Computed values

crystal  space group  case  theory  remark  result
CCHCH2CCCH2CH2CHO adsorbed on Ir(211)  -  -  optB88-vdW//rev-vdW-DF2  the same calculation in rev-vdW-DF2 missed its lab check  formation energy referenced to gas-phase CH4, H2O and H2 6.35 eV
an isolated pair of neutral Sb and Pb atoms  -  lowest electronic state found, head-on collision, by centre-of-mass energy  scalar-relativistic MP2  not checked against measurements  minimum approach distance at an energy of 300 eV 1.045 Å
wurtzite GaN  P63mc  platinum substitutional on gallium, in its lowest form at each charge  DD-r2SCAN  not checked against measurements  lowest principal value of the elastic dipole tensor for q = +1, EF = E_VBM (positive = expansive) 0.7 eV; intermediate principal value of the elastic dipole tensor (positive = expansive) for charge state +1, Fermi level at the VBM 9.2 eV; largest principal elastic dipole component, q = +1, Fermi level referenced to and set at the VBM (positive sign for lattice dilation) 11.5 eV
gas-phase dissociative electron attachment e⁻ + GeH(NMe2) → Ge(NMe2) + H⁻  -  -  ωB97M-V//ωB97X-D3(BJ)  not checked against measurements  thermochemical threshold Eth(0 K) 2.18 eV
clean (110) surface of molybdenum  -  inhibitor layer of 1-hexyne (bound by BuCCH → C6H9* + ½ H2), 1.54 nm² cell  optB88-vdW//r2SCAN+rVV10  r2SCAN+rVV10 missed its lab check on layers' densities and losses  coverage-dependent reaction energy per added molecule (3.9 to 4.6 molecules per nm²) -2.78 eV; coverage-dependent reaction energy per added molecule (4.6 to 5.2 molecules per nm²) -1.97 eV; coverage-dependent reaction energy per added molecule (5.2 to 5.9 molecules per nm²) -2.06 eV; coverage-dependent reaction energy per added molecule (5.9 to 6.5 molecules per nm²) -0.23 eV
TiAl3  I4/mmm  vacancy-assisted tin migration, on Al's site, paired with a vacancy of Al  optB86b-vdW on r2SCAN geometries  not checked against measurements  solute–vacancy binding energy (positive = attractive) 0.26 eV
4H-SiC  -  nickel at an interstitial site, 4H polytype, charge +2, spin 1, about C3v symmetry, nucleus: Si with 4 C at 1.87 to 1.91 Å, 3.97 Å from the atom with the most spin, mean of 3 alike  hybrid DFT (HSE06)  the isotropic part lacks core polarization  isotropic ²⁹Si hyperfine parameter A_iso -13.6 MHz; anisotropic HF interaction constant b for ²⁹Si (defined by A∥ = a + 2b) -2.82 MHz
amorphous In-Zn oxide (In:Zn = 1:2)  -  In atom (bonded to 6 O; to 5 O without the defect; 2.77 Å from the defect) at interstitial H (charge -1; as a hydroxyl; nearest metals In at 2.6 Å, Zn at 2.7 Å, In at 2.8 Å, Zn at 2.8 Å and Zn at 2.9 Å)  DFT (r2SCAN)  such values missed their lab check, which had only other elements; a learned potential made the glass; metals trap two of the electrons, and in HSE06 such forms are almost never as stable as charge +1; includes a lasting rearrangement of the glass  quadrupole coupling constant C_Q of ¹¹⁵In -191 MHz; quadrupole asymmetry parameter η 0.29
am-HfO2 with 6.7 F per nm² of surface  -  reaction Hf* + 4 F* + H2(g) → Hf vacancy + HfHF3(g) + HF(g) at a top Hf atom (originally bonded to 5 F and 1 O), 1.19 nm² cell  rev-vdW-DF2//r2SCAN+rVV10  r2SCAN+rVV10 missed its lab check on which materials etch; one patch of a glass that a learned potential made; the surface is metastable, as it has a lower form  overall reaction energy, normalized per atom removed 5.49 eV
amorphous In-Zn oxide (In:Zn = 1:5)  -  Zn atom (bonded to 4 O; 2.31 Å from the defect) at an O vacancy (charge 0; the missing O was bonded to 1 In and 4 Zn; nearest metals Zn at 1.7 Å, Zn at 1.7 Å, In at 2.3 Å, Zn at 2.3 Å and Zn at 2.4 Å)  LAK on r2SCAN geometries  such values missed their lab check; a learned potential made the glass; it may ionize in a larger cell  ⁶⁷Zn quadrupolar coupling constant C_Q 20.5 MHz
hydroxylated rutile SnO2(110), with 4.7 terminal OH and 4.7 bridging OH per nm², after adsorbing 6.2 HF per nm²  -  1.29 nm² cell  RPBE//r2SCAN+rVV10  sensitive to the slab's thickness  modification-induced vacuum level shift, measured against the potential deep inside the slab 0.36 eV
amorphous In-Ga-Zn oxide (In:Ga:Zn = 3:2:1)  -  In atom (bonded to 6 O; 3.01 Å from the defect) at interstitial H (charge -1; as a hydroxyl; nearest metals Ga at 2.3 Å, Zn at 2.5 Å, Ga at 2.6 Å, In at 2.8 Å and In at 2.8 Å)  HSE06 on r2SCAN geometries  such values missed their lab check, which had only other elements; a learned potential made the glass; metals trap two of the electrons, and in HSE06 such forms are almost never as stable as charge +1; includes a lasting rearrangement of the glass; the sign means little, as η is near 1  quadrupole coupling constant C_Q of ¹¹⁵In -337 MHz
gaseous Mo(CO)3(PMe3)  -  name: tricarbonyl(trimethylphosphine)molybdenum  ωB97X-D3(BJ)  -  net Hirshfeld charge on the Mo atom 0.30 e; least positive Hirshfeld partial charge among the CO ligands -0.20 e; most positive Hirshfeld charge on a single CO ligand -0.14 e; Hirshfeld charge on the trimethylphosphine ligand 0.22 e
amorphous indium gallium zinc oxide with an atomic ratio of In:Ga:Zn = 2:1:1  -  Ga atom (bonded to 5 O; to 4 O without the defect; 2.41 Å from the defect) at an O vacancy holding two H (charge +2; as one H on metal and a hydroxyl; the missing O was bonded to 1 In, 1 Ga and 2 Zn; nearest metals In at 1.8 Å, Zn at 2.0 Å, Zn at 2.2 Å, Ga at 2.4 Å and Zn at 3.6 Å)  LAK on r2SCAN geometries  such values missed their lab check; a learned potential made the glass  ⁷¹Ga C_Q 17.6 MHz
Si-I  -  substitutional magnesium dopant, charge 0, spin 1, about C3v symmetry, nucleus: Si with 4 Si at 2.34 to 2.36 Å, 3.69 Å from the atom with the most spin, mean of 3 alike  r2SCAN on HSE06 geometries  the isotropic part lacks core polarization  isotropic ²⁹Si hyperfine parameter A_iso -7.03 MHz; anisotropic HF interaction constant b for ²⁹Si (defined by A∥ = a + 2b) -1.92 MHz
F-doped Σ9 (221)[1-10] symmetric tilt grain boundary of fcc Rh  -  one solute atom per 0.87 nm²  DFT (PBEsol)  only its sign in r2SCAN was checked against measurements  Rice-Wang ΔW_sep per solute, most favorable free-surface site on either side of the fracture (< 0 embrittling) -3.07 eV
ScZn12  I4/mmm  -  optB88-vdW//rev-vdW-DF2  not checked against measurements  Gibbs energy of formation, harmonic approximation, 200 °C -0.117 eV/atom; Gibbs energy of formation, harmonic approximation, 300 °C -0.115 eV/atom; Gibbs energy of formation, harmonic approximation, 400 °C -0.113 eV/atom
product complex of the gas-phase ligand exchange NiCp2 + AlCl3 → NiCpCl + AlCpCl2  -  triplet  ωB97X-D3(BJ)  -  Al-C internuclear distance for the bond formed in going from reactants to products 2.22 Å; Mayer bond order of the new Al–C bond made by the reaction 2.22
Ta  Im-3m  vacancy of Ta  RPBE  the same calculation in PBEsol missed its lab check  relaxation volume ΔV_rel -8.2 Å3; rate of change of formation energy with (110) in-plane biaxial tensile strain 94 meV/%; strain derivative of the defect formation energy under uniaxial tension along [100] 23 meV/%
EtCOOH adsorbed on bare C54-TiSi2(001)  -  coverage 0.64 per nm², intact  r2SCAN+rVV10  the thin slab distorts; the surface is metastable, as it has a lower form; a bond of the surface opens  net Bader charge of the adsorbate -1.54 e; adsorption-induced work function change -0.37 eV
amorphous InGaZnO4 (cooled at 3 K/ps)  -  O atom (bonded to 1 In, 1 Ga and 1 Zn at 1.83 to 2.08 Å), defect-free, quenched sample 2  LAK on r2SCAN geometries  such values missed their lab check; a learned potential made the glass  C_Q(¹⁷O) 4.26 MHz
C in place of one Si atom in the top plane of the Si-terminated NiSi2(111) surface  -  C relaxes off the site  rev-vdW-DF2  this method missed its lab check on pure metals; reference state: a whole plane shifted sideways, so it may depend on the slab's size  energy of segregation from the corresponding site 4.6 Å deep to this site (negative if favorable) -0.53 eV
perovskite-phase SrTiO3 with La occupying 1 of the Sr sites and Al occupying 1 of the Ti sites in 4 formula units  -  lowest arrangement found, (111) film at -2% biaxial strain, space group P1, pseudocubic axes a ≤ b ≤ c  r2SCAN+rVV10  not checked against measurements; for one orientation of the dopants; from finite fields, so perhaps 2-3% low  clamped-ion permittivity ε∞,a 5.04; ε∞ (E ∥ b) 5.16; cc component of the high-frequency dielectric tensor ε∞ 5.11
pair of neutral Cd and Te atoms in vacuum  -  lowest electronic state found, the interaction energy over the bare nuclei's repulsion  scalar-relativistic r2SCAN  not checked against measurements  Coulomb screening factor for atoms 1.4 Å apart 0.00188; Coulomb screening factor for atoms 1.5 Å apart 0.00131; Coulomb screening factor for atoms 1.6 Å apart 0.000899; Coulomb screening factor for atoms 1.8 Å apart 0.000397; Coulomb screening factor for atoms 2 Å apart 0.000136; Coulomb screening factor for atoms 2.2 Å apart 8.15e-06
Sn on pristine free-standing 1L h-BN (single atom)  -  -  HSE06+rVV10 on r2SCAN+rVV10 geometries  not checked against measurements; assumes that the spin changes freely  through-sheet diffusion barrier from where the atom lands 9.06 eV
free-standing monolayer phosphorene with an Fe adatom  -  -  hybrid DFT (HSE06)  the same atoms are lower as another defect; such sites, shapes and spins missed their lab check  μ_spin, net, at charge +1 3 μ_B; d(Fe–P) to the nearest neighbour at q = +1 2.27 Å; height of iron above the surface atomic plane of the 2D layer (charge state +1) 1.14 Å; Bader charge on Fe (q = +1) 0.64 e; μ_spin, net, at charge 0 4 μ_B; d(Fe–P) to the nearest neighbour at q = 0 2.32 Å
gaseous Hf(CH2tBu)Cl3  -  name: trichloro(neopentyl)hafnium  ωB97X-D3(BJ)  -  ZPE 4.152 eV
pair of neutral Na and Cd atoms in vacuum  -  lowest electronic state found, relative to the separate atoms  scalar-relativistic MP2  not checked against measurements  potential energy of interaction with the atoms 1.8 Å apart 4.604 eV; potential energy of interaction with the atoms 2 Å apart 2.474 eV; potential energy of interaction with the atoms 2.2 Å apart 1.325 eV; potential energy of interaction with the atoms 2.4 Å apart 0.693 eV; potential energy of interaction with the atoms 2.6 Å apart 0.349 eV; potential energy of interaction with the atoms 2.8 Å apart 0.167 eV
MoO(NH2)Cl2* → MoOCl2* + NH2* on the Mo/N-terminated β-Mo2N(001) surface  -  -  optB88-vdW//rev-vdW-DF2  this method puts whole depositions too far uphill  reaction energy at infinite separation of the adsorbed species 0.80 eV
L12 Ni3Sn  -  r2SCAN structure  PBEsol + Boltzmann transport with a constant relaxation time  the same calculation in r2SCAN missed its lab check on Hall coefficients for a constant mean free path; the mean Hall coefficient's sign depends on the scattering that is assumed  ordinary low-field Hall coefficient RH at 295 K (negative for electrons) -7.57 ×10⁻¹⁰ m³/C
pristine ruthenium (0001) substrate  -  F atom (in F3W; bonded to W) of the adsorbed product of the step WF4* → WF3* + F* (earlier: WF6 dissociates at its bond to F, then the fragment gives F to the face), coverage 0.99 per nm²  r2SCAN ΔSCF on r2SCAN+rVV10 geometries  not checked against measurements; the product may have lower forms  F 1s CLS vs. W-bonded F in gas-phase WF6 (WF of the adsorbate-free surface added) -4.82 eV; initial-state contribution to the F 1s core-level shift relative to F bonded to W in gas-phase WF6, with the work function of the adsorbate-free surface added -2.29 eV; final-state contribution to the F 1s core-level shift relative to F bonded to W in gas-phase WF6, with the work function of the adsorbate-free surface added -2.53 eV
polar orthorhombic (Pca21) HfO2 with Lu on 6.25% of the cation sites and Nb on 6.25% of the cation sites  -  stress-free, one quasi-random Hf28Lu2Nb2O64 cell, uniform polarization reversal with the polar and spacer layers swapping roles  DFT (r2SCAN)  the same calculation in r2SCAN+rVV10 missed its lab check; another path to the same state is lower; real films switch at far lower fields  intrinsic switching field from the maximum slope of the energy path, forward 16.7 MV/cm; homogeneous-switching coercive field from the path's steepest slope, backward 17.4 MV/cm